La8SiSb5 in I-4, neutral La vacancy (9-fold site), 28-atom cell, from the pure elements | DFT-HSE06 (remark: doubtful: it includes the strain energy of another functional's geometry) | E_f: 1.77 eV
Ba3Sc2BiO9 in P-3m1, no. 164, neutral C interstitial defect, 30-atom cell, chemical potentials of the pure elements | DFT-HSE06 (remark: doubtful: it includes the strain energy of another functional's geometry) | E_f: -4.01 eV
Sr2Au2PAs in P-6m2, no. 187, neutral P-on-As antisite defect, 24-atom cell, chemical potentials of the pure elements | revTPSS (remark: doubtful: it includes the strain energy of another functional's geometry) | E_f: 0.03 eV
NaMoCl6 in R-3, neutral Na-on-Mo antisite, 32-atom cell, from the pure elements | PET-OMat-S (machine-learned potential) | E_f: 3.73 eV
Ca5AuZn4 in P4/mmm, neutral Zn vacancy (site 1 of 2), 40-atom cell, from the pure elements | SevenNet-l3i5 (machine-learned potential) | E_f: 0.43 eV
La2Zn7Ga in P-4m2, neutral Zn vacancy (site 5 of 5), 30-atom cell, from the pure elements | DFT-PBEsol | E_f: 1.28 eV
Hf2TiTaN in P4/mmm, no. 123, neutral Ta-site vacancy, 40-atom cell, chemical potentials of the pure elements | SCAN+rVV10 (remark: doubtful: it includes the strain energy of another functional's geometry) | E_f: 2.12 eV
Pt2PdAl in Fmmm, no. 69, neutral Pt-site vacancy (12-fold site), 32-atom cell, chemical potentials of the pure elements | DFT-PBEsol | E_f: 2.06 eV